Formula & Space group & System & Functional & Remark & Result & measured \\
\hline
Ca$_{2}$Ag & - & (10$\bar{1}$0) surface slab, ~7 Å thick, outermost Ca replaced by Sr & SCAN+rVV10 & - & work function φ 2.56 eV & - \\
Zr$_{2}$TeSe & Pmc2$_{1}$ & - & mBEEF & - & mean atomic volume 22.6 Å³ per atom & - \\
Ca$_{2}$Sn$_{2}$Se$_{3}$S & I4/mmm & - & B3PW91 & - & mean atomic volume 26.3 Å³ per atom & - \\
SrAg2GeSi & I4mm & (100) surface, 4.4 Å film & HISS & doubtful: it includes the strain energy of another functional's geometry & surface energy γ 0.96 J/m2 & - \\
KNaMg$_{2}$P$_{2}$ & P4mm & point defect $\mathrm{V_{P}}$ (q = 0) (site 1 of 2), supercell of 24 atoms & PBEsol+D3(BJ) & - & calculated E$_{gap}$ (HOMO-LUMO) 0.000 eV & - \\
RuPt$_{5}$Pd$_{4}$ & P4/mmm & - & DFT-r2SCAN & - & a 2.754 Å; unit-cell parameter c 19.67 Å; density 16.72 g/cm^3; average nearest-neighbor distance 2.735 Å; minimum distance between any two atoms 2.690 Å & - \\
Y$_{2}$SnN & P6$_{3}$/mmc & - & DFT-PBEsol & - & density of states within about 0.2 eV of the Fermi energy 0.292 states/eV per atom; arithmetic mean of the Voigt and Reuss shear moduli 63.16 GPa; isotropic Young's modulus in the Voigt–Reuss–Hill (VRH) scheme 156.7 GPa; C11 179.2 GPa; C12 56.38 GPa; C13 60.20 GPa & - \\
Ba$_{3}$LaAg$_{4}$ & P4/mmm & point defect $\mathrm{Ba_{La}}$ (q = 0), supercell of 32 atoms & DFT-HSE06 & - & density of states within about 0.4 eV of the Fermi energy 0.735 states/eV per atom & - \\
Y$_{3}$PSe$_{2}$ & P$\bar{3}$m1 & - & DFT-PBEsol & - & lowest optical phonon frequency at Γ (imaginary shown as negative) 102.0 cm^-1 & - \\
Ni4Au3 & I4/mmm & (100) surface, 4.1 Å film & DFT-PBEsol & - & work function φ 4.76 eV & - \\
CaBi$_{2}$F$_{8}$ & I4/mmm & (101)-oriented surface, t$_{film}$ = 10.0 Å & DFT-PBEsol & - & surface energy γ 0.31 J/m2 & - \\
SrCaSi4 & I-4m2 & - & DFT-PBEsol & - & calculated energy gap 0.00 eV & - \\
In3GaP3Sb & Amm2 & (010) surface, 20.9 Å film & DFT-PBEsol & - & EA 4.38 eV & - \\
La$_{6}$P$_{5}$S & C2/m & (010)-oriented surface, t$_{film}$ = 18.9 Å & DFT-PBEsol & - & density of states within about 0.2 eV of the Fermi energy 0.258 states/eV per atom & - \\
NiTa$_{2}$S$_{6}$ & C2/m & 2D sheet, layer count 2 & HSE06+D3(BJ) & doubtful & EA 5.57 eV & - \\
Cu$_{2}$SnP$_{2}$ & P$\bar{3}$m1 & (11$\bar{2}$0)-oriented surface, t$_{film}$ = 7.6 Å & DFT-r2SCAN & - & average nearest-neighbor distance 2.372 Å; vertical distance between the film's topmost and bottommost nuclei 5.666 Å; minimum distance between any two atoms 2.284 Å & - \\
FePtPd$_{2}$ & P4/mmm & point defect $\mathrm{Pd_{Fe}}$ (q = 0), relative to the pure elements, supercell of 32 atoms & DFT-r2SCAN & - & formation enthalpy 0.54 eV & - \\
V$_{6}$PdAl & Pm$\bar{3}$ & point defect $\mathrm{v_{Pd}}$ (q = 0), supercell of 32 atoms & DFT-HSE06 & - & density of states within about 0.4 eV of the Fermi energy 0.943 states/eV per atom & - \\
Ag$_{2}$S & Cmcm & point defect $\mathrm{Pt_{Ag}}$ (6-fold site), 1 out of 16 & optB88-vdW & - & calculated maximum gap around the Fermi energy 0.876 eV; calculated E$_{gap}$ (HOMO-LUMO) 0.000 eV & undoped Ag2S (P21/c): band gap = 1.0 eV (300 K) \\
Pb$_{3}$CdSSe$_{3}$ & Imm2 & 2D sheet, 1 ML & DFT-HSE06 & doubtful & EA 3.14 eV & - \\
Ga$_{3}$AlP$_{4}$ & I2$_{1}$2$_{1}$2$_{1}$ & point defect $\mathrm{Ge_{Al}}$, 1 out of 4 & DFT-r2SCAN & - & substitution energy E$_{sub}$ 2.32 eV & - \\
ZrCuSn & P31m & neutral Sn-on-Zr antisite, 27-atom cell & DFT-r2SCAN & - & density of states within about 0.4 eV of the Fermi energy 0.421 states/eV per atom & - \\
PtPdF5 & C2/c & Ir substituting for Pt, 1 in 4 & DFT-HSE06 & - & spin polarisation near the Fermi level -37.24 %; largest atomic spin magnetic moment 1.200 μ_B & - \\
LaPdTl & P31m & - & DFT-r2SCAN & - & density of states within about 0.4 eV of the Fermi energy 0.612 states/eV per atom & - \\